DFT results

PBE0-D3(BJ)//ωB97X-D3(BJ) gives the vapor-phase conversion of RhCl(CO)₂ into RhH₂Cl(CO)₂ via H₂ oxidative addition (remark: the same calculation in ωB97M-V missed its lab check on activation energies) a TS enthalpy at 298 K relative to separated reactants (singlet pathway, step 2 of 2) of -30.6 kJ/mol. r2SCAN on HSE06 geometries gives a Mn_Ga center in InGaZnO₄ (IGZO) (P2/m) (Ga and Zn ordered in rows, charge 0, spin 2, about Cs symmetry, nucleus: Mn with 5 O at 1.90 to 1.97 Å, part of the defect and with the most spin) a local spin population from Voronoi analysis of 3.713 electrons. rev-vdW-DF2 gives the reaction Ru(EtCp)2* + O* → Ru(EtCp)* + cyclo[C(CH2CH3)(O)CHCHCHCH]* on Ru(0001) precovered with 5.0 O per nm² (cell cross-section 1.59 nm^2) (remark: this method missed its lab check on clean surfaces' barriers; DFT didn't follow the whole path) an activation energy relative to the separately adsorbed reactants of 2.19 eV. HSE06 on r2SCAN+rVV10 geometries gives GaN (wurtzite), Ca content 16.7% and Ti content 16.7% of cation sites (fully relaxed, one Ga₃₂Ca₈Ti₈N₄₈ SQS, lowest unconstrained polarization switching pathway found for 48 f.u.) a theoretical E_gap (at the transition state) of 2.4 eV. transition-state theory on ωB97M-V//r2SCAN+rVV10 predicts that bis(ethylcyclopentadienyl)ruthenium adsorbed on a full inhibitor layer of trichloro(propyl)silane (bound by Si(nPr)Cl3 + H* → SiC3H7Cl2* + HCl; 2.6 per nm²) on amorphous Si3N4 with 4.3 NH2 and 4.3 NH per nm² (1.16 nm² cell) (remark: not checked against measurements; one patch of a glass that a learned potential made; the slab has a lower form; with estimated vibrations) has an Arrhenius activation energy of molecular desorption at 250 °C of 0.91 eV, a lg(k_des/s⁻¹), molecular desorption, T = 150 °C of 7.4, a lg(k_des/s⁻¹), molecular desorption, T = 250 °C of 9.5 and a lg(k_des/s⁻¹), molecular desorption, T = 350 °C of 10.9. DFT (PBEsol) predicts that polar orthorhombic (Pca21) Hf₀.₅Zr₀.₅O₂ with Al on 6.25% of the cation sites and compensating vacancies on 1.56% of the O sites (Hf₁₅Zr₁₅Al₂O₆₃ SQS (one configuration), (111) film strained biaxially by -1%, collective polarization reversal with role reversal of polar and spacer layers) (remark: not checked against measurements) has a polarization switching barrier of 31.7 meV per formula unit, an E_reversed − E_initial (dopants fixed in place) of 17.0 meV per formula unit and a ferroelectric polarization P_s along c, half of the total reversal 2P_s of 43.3 μC cm⁻². transition-state theory on r2SCAN+rVV10 predicts that the reaction O-[C3H9Si]* + MoCl5 → O-MoCl4* + [C3H9Si]Cl at a full inhibitor layer of (dimethylamino)trimethylsilane (bound by SiMe3(NMe2) + H* → SiC3H9* + C2H7N; 3.4 per nm²), less one molecule per cell, on amorphous TiO₂ with 4.1 OH/nm² (at a gas pressure of 10 Pa, in a 1.46 nm² simulation cell) (remark: not checked against measurements; from a constrained structure, not a true saddle; one patch of a glass that a learned potential made; the true top may be higher; with estimated vibrations) has an Arrhenius activation energy of the reaction from the adsorbed state at 400 °C of 0.09 eV, a log10 of the pre-exponential factor for the reaction from the adsorbed state in s⁻¹ at 400 °C of 13.2, a common logarithm of the forward reaction rate coefficient (per second, from the adsorbed state) at 400 °C of 12.5, a decadic logarithm of the reverse reaction rate constant, k in s⁻¹, at 400 °C of 10.5 and a log10 of the reaction probability at 400 °C of -0.2. optB88-vdW on rev-vdW-DF2 geometries gives an ordered monolayer of the alkyne C14H26 (R-C≡CH → RCC* + ½ H2, R = dodecyl) on bare Cu(111) surface (5.21 molecules/nm², 2 per cell) (remark: not checked against measurements) a SAM formation energy per molecule vs the unfunctionalized surface and gas-phase precursor (negative if exothermic) of -1.97 eV. r2SCAN+rVV10 predicts that the reaction Si-H + HF → Si-F + H2 of one molecule with one Si-H bond in hydrogenated a-SiC containing 42 atom % H (Si₄₀C₄₄H₆₀ supercell) (at one 1.49 Å bond picked for a low transition state, with the attacked Si bonded to H at 1.49, C at 1.85, C at 1.93 and C at 1.97 Å, and the leaving H to 1 Si, at the transition state) (remark: the glass is a bond-switching model) has a QTAIM charge of the attacked Si center of 2.71 e, a Bader charge of the leaving hydrogen of -0.47 e, a QTAIM charge of the molecule's F atom of -0.77 e and a net Bader charge on the transferring H of 0.42 e. CCSD(T)//ωB97X-D3(BJ) predicts that the gas-phase ion-pair formation e⁻ + CH3CHF → C2H3F⁺ + H⁻ + e⁻ (parent molecule: 1-fluoroethyl radical) (remark: not checked against measurements) has a thermodynamic threshold energy at 0 K of 11.08 eV. r2SCAN+rVV10 predicts that a free-standing (211) film of 4 cation layers cut from antipolar orthorhombic (Pbca) ZrO2 (indexed on a 10.1 × 5.3 × 5.1 Å cell, bare) (remark: not checked against measurements) has an average bond length d_avg of surface O coordinated to 2 metal atoms of 2.00 angstrom, a mean net Bader charge of surface O coordinated to 2 metal atoms of -1.25 e, an average bond length d_avg of surface O coordinated to 3 metal atoms of 2.17 angstrom, a mean net Bader charge of surface O coordinated to 3 metal atoms of -1.34 e, an average bond length d_avg of surface O coordinated to 4 metal atoms of 2.19 angstrom and a mean net Bader charge of surface O coordinated to 4 metal atoms of -1.35 e. DFT (r2SCAN) gives regular Al–O bond near the interface between amorphous InGaZn₄O₇ and amorphous Al₂O₃ on top of it (0.9 Å into the amorphous Al2O3 from interface 1, total charge 0, reaction: Al-O + H2 → Al-H + H-O) (remark: one path at one site in one model; not checked against measurements) a reverse barrier of 0.39 eV. r2SCAN with semicore states gives an In atom (bonded to 6 O at 2.07 to 2.38 Å) in amorphous In-Zn-O with In:Zn = 2:1 (no defects, quench #2) (remark: such values missed their lab check, which had only other elements; a learned potential made the glass) a C_Q (e²qQ/h) of ¹¹⁵In of 156 MHz. r2SCAN+rVV10 predicts that a vacuum-separated Hf₀.₅Zr₀.₅O₂ (100) slab containing 7 cation planes and constructed from the non-centrosymmetric orthorhombic structure (space group Pca2_1) (P_s along c, interleaved Hf and Zr atomic layers, nothing adsorbed) (remark: not checked against measurements) has a specific surface energy (mean of both faces) of 1.9 J m-2, a ΔE_tot w.r.t. the bulk P21/c phase of 465.6 meV per cation, an energy of the uncleaved crystal above the bulk monoclinic phase (space group P21/c) of 38.7 meV per cation and an E_vac at the face with positive polarisation charge referenced to E_vac at the face with negative polarisation charge of -0.24 eV. DFT (r2SCAN) gives a Zn atom (bonded to 4 O; 2.79 Å from the defect) at an O vacancy (charge +2; the missing O was bonded to 2 In and 2 Zn; nearest metals Zn at 2.3 Å, In at 2.6 Å, Zn at 2.8 Å, In at 2.8 Å and Ga at 3.1 Å) in amorphous In-Ga-Zn oxide (In:Ga:Zn = 5:1:3) (remark: not checked against measurements; a learned potential made the glass; includes a lasting rearrangement of the glass; without the cell's charged background, about 0.2 eV higher per unit of positive charge; with the core hole its sign may differ) an initial-state ΔBE(Zn 1s) vs. the Zn mean in the defect-free film of 0.42 eV and an initial-state zinc 1s core-electron binding energy minus that of the same atom without the defect of 0.18 eV. PBE0-D3(BJ)//ωB97X-D3(BJ) predicts that the gas-phase ion-pair formation e⁻ + SbH2(SMe) → SbH(SMe)⁺ + H⁻ + e⁻ (remark: not checked against measurements) has a thermodynamic threshold energy at 0 K of 9.41 eV.